Calculated properties

Formula  Space group  Method  Remark  Result
Sc$_{2}$Pd$_{2}$Sn  No. 127  PET-OMAD-S (machine-learned potential)  -  arithmetic mean of the Voigt and Reuss shear moduli 38.47 GPa; E$_{Hill}$ 102.8 GPa; C11 161.2 GPa; C12 81.98 GPa; C13 85.41 GPa; C33 123.7 GPa
Pt12Ni3Cu  P4/mmm  MACE-MPA-0 (machine-learned potential)  -  arithmetic mean of the Voigt and Reuss shear moduli 75.41 GPa; E$_{Hill}$ 204.3 GPa; C11 303.2 GPa; C12 199.3 GPa; C13 200.2 GPa; C33 303.9 GPa
Cu4GaFe3S8  C2  MACE-MPA-0 (machine-learned potential)  not the ground state  arithmetic mean of the Voigt and Reuss shear moduli 16.84 GPa; E$_{Hill}$ 45.91 GPa; highest Γ-point phonon frequency of the simulation cell 323.5 cm^-1; polycrystalline Poisson's ratio ν (Hill average) 0.363; isotropic aggregate V$_{P}$ 4.303 km s⁻¹; v$_{t}$ (polycrystal) 1.995 km s⁻¹
PtNiCu$_{2}$  No. 99  MACE-MPA-0 (machine-learned potential)  -  arithmetic mean of the Voigt and Reuss shear moduli 69.98 GPa; E$_{Hill}$ 184.9 GPa; C11 291.9 GPa; C12 90.76 GPa; C13 148.9 GPa; C33 195.6 GPa
CuRe$_{2}$Co$_{3}$Si$_{3}$  No. 38  MACE-MPA-0 (machine-learned potential)  doubtful: it relaxed to a cell whose proportions differ from the given one's by over 8%  arithmetic mean of the Voigt and Reuss shear moduli 77.32 GPa; E$_{Hill}$ 207.8 GPa; highest Γ-point phonon frequency of the simulation cell 408.7 cm^-1; polycrystalline Poisson's ratio ν (Hill average) 0.344; isotropic aggregate V$_{P}$ 5.492 km s⁻¹; v$_{t}$ (polycrystal) 2.680 km s⁻¹
Hf2CuZn6  P-3m1  PET-OMat-S (machine-learned potential)  -  arithmetic mean of the Voigt and Reuss shear moduli 25.48 GPa; E$_{Hill}$ 70.57 GPa; C11 154.5 GPa; C12 73.64 GPa; C13 84.57 GPa; C33 126.0 GPa
ScBiSb$_{2}$Se$_{6}$  No. 8  rVV10  -  arithmetic mean of the Voigt and Reuss shear moduli 20.29 GPa; E$_{Hill}$ 51.21 GPa; polycrystalline Poisson's ratio ν (Hill average) 0.262
HfNiRu$_{5}$Zn  No. 38  MACE-MPA-0 (machine-learned potential)  -  arithmetic mean of the Voigt and Reuss shear moduli 56.64 GPa; E$_{Hill}$ 154.7 GPa; highest Γ-point phonon frequency of the simulation cell 207.1 cm^-1; mixing enthalpy with respect to P$\bar{6}$m2 HfNi$_{6}$Zn and P$\bar{6}$m2 HfRu$_{6}$Zn 13.40 meV per atom; polycrystalline Poisson's ratio ν (Hill average) 0.365; isotropic aggregate V$_{P}$ 4.803 km s⁻¹
SrAu$_{3}$  No. 166  PET-OMat-S (machine-learned potential)  -  arithmetic mean of the Voigt and Reuss shear moduli 15.76 GPa; E$_{Hill}$ 43.20 GPa; C11 113.4 GPa; C12 70.65 GPa; C13 28.82 GPa; C33 62.42 GPa
InGa$_{4}$NAs$_{4}$  No. 160  PET-MAD-S 1.6 (machine-learned potential)  -  arithmetic mean of the Voigt and Reuss shear moduli 41.79 GPa; E$_{Hill}$ 105.0 GPa; C11 136.4 GPa; C12 42.21 GPa; C13 35.18 GPa; C33 149.8 GPa
Cd$_{2}$SnPbP$_{4}$  No. 82  PET-MAD-S 1.6 (machine-learned potential)  -  arithmetic mean of the Voigt and Reuss shear moduli 24.95 GPa; E$_{Hill}$ 65.65 GPa; highest Γ-point phonon frequency of the simulation cell 324.8 cm^-1; mixing enthalpy with respect to I$\bar{4}$2d CdSnP$_{2}$ and I$\bar{4}$2d CdPbP$_{2}$ 0.735 meV per atom; polycrystalline Poisson's ratio ν (Hill average) 0.316; isotropic aggregate V$_{P}$ 4.166 km s⁻¹
Na2SrCoO4  I-4  PBEsol  -  arithmetic mean of the Voigt and Reuss shear moduli 34.68 GPa; E$_{Hill}$ 90.03 GPa; C11 183.1 GPa; C12 49.43 GPa; C13 39.54 GPa; C33 88.98 GPa